Simulation summary

VCr₃Ni₁₂ (space group P4/mmm) | r2SCAN meta-GGA | mean Bader basin volume (V) 9.0 Å³ | mean Bader basin volume (Cr) 9.8 Å³ | mean Bader basin volume (Ni) 11.4 Å³
Li₄Fe₂Ti₃V₃O₁₆ (space group P1) | r2SCAN+U | mean Bader basin volume (Li) 2.9 Å³ | mean Bader basin volume (Fe) 8.1 Å³ | mean Bader basin volume (Ti) 6.7 Å³ | mean Bader basin volume (V) 7.4 Å³ | mean Bader basin volume (O) 13.3 Å³
pyrochlore Lu₂V₂O₇ | r2SCAN+U | mean Bader basin volume (Lu) 11.5 Å³ | mean Bader basin volume (V) 6.9 Å³ | mean Bader basin volume (O) 12.1 Å³
Nb5VRu6 (space group Immm) | r2SCAN meta-GGA | mean Bader basin volume (Nb) 13.3 Å³ | mean Bader basin volume (V) 9.2 Å³ | mean Bader basin volume (Ru) 18.0 Å³
MgCoMnF6 (space group P-31c) | r2SCAN+U | mean Bader basin volume (Mg) 4.4 Å³ | mean Bader basin volume (Co) 9.2 Å³ | mean Bader basin volume (Mn) 10.2 Å³ | mean Bader basin volume (F) 13.7 Å³
La₂Cu₄AgSn₃ (space group P4̄m2) | r2SCAN meta-GGA | mean Bader basin volume (La) 23.3 Å³ | mean Bader basin volume (Cu) 16.7 Å³ | mean Bader basin volume (Ag) 21.1 Å³ | mean Bader basin volume (Sn) 25.0 Å³
CaAg3Au (space group I4mm) | r2SCAN meta-GGA | mean Bader basin volume (Ca) 14.6 Å³ | mean Bader basin volume (Ag) 21.8 Å³ | mean Bader basin volume (Au) 27.3 Å³
Ra₂GdOsO₆ (space group Fm3̄m) | r2SCAN meta-GGA | mean Bader basin volume (Ra) 25.3 Å³ | mean Bader basin volume (Gd) 13.9 Å³ | mean Bader basin volume (Os) 10.7 Å³ | mean Bader basin volume (O) 13.2 Å³